formula; case; functional; remark; standard deviation of the defect formation energy across sites (q = -1) [eV]
F interstitial in amorphous In-Ga-O (In:Ga = 1:5); Fermi level at the conduction band minimum, against ½F2; HISS; "a learned potential made the glass; not checked against measurements"; 0.21